Calculated properties

| Formula | Symmetry | System | Theory | net magnetic moment μ [μB per atom] |
|---|---|---|---|---|
| SrCoNiP$_{2}$ | No. 119 | (100) surface plane, film 7.6 angstroms in thickness | PBEsol | 0.00 |